1. ordered W0.75Mo0.25O2 in P-6m2, No. 187: rVV10 calculated energy gap 0.25 eV
2. 2H-CuGaO2 in P63/mmc, No. 194, (0001) plane strained biaxially by +3%: DFT (PBEsol) (remark: doubtful) directionally averaged hole effective mass (harmonic mean) 3.089 mₑ